Simulation summary

Formula & Symmetry & Method & Cell volume per atom [A^3/atom] \\
\hline
TiNi4Al5 & P4/mmm & HSE06 hybrid DFT & 13 \\